beryllium- and zirconium-codoped wurtzite AlN, with 4.17% and 4.17% of cation sites occupied, respectively, zero stress, single Al44Be2Zr2N48 SQS, lowest-energy unconstrained switching path found, 48 f.u. reversed / r2SCAN (remark: not checked against measurements) / switching barrier 78.8 meV per formula unit